First-principles data

low-cristobalite SiO2(101) (single-silanol coverage: 4.9 nm⁻²), band of the rock of CH3 bonded to C (mixed with the skeletal bend at O bonded to two Al and C; skeletal bend at Al bonded to C and three O; the 5th highest in wavenumber of 5 such; 3 modes per cell) at the reacting site after the step O-SiMe3* + [AlMe2(OiPr)]2 → O-Al2Me3(OiPr)2* + SiMe4 (earlier: SiMe3(NMe2) binds at O-H and loses NMe2 as HNMe2), cell area 1.6 nm² by rev-vdW-DF2 (remark: such values missed their lab check in r2SCAN+rVV10; the product may have lower forms; less sure, as it couples to atoms that were held) -> harmonic wavenumber (intensity-weighted mean) 418 cm-1